Simulation summary

Formula; Theory; Frequency of the highest polar LO mode [1/cm]
CaCO3-IIIb; DFT (r2SCAN); 1632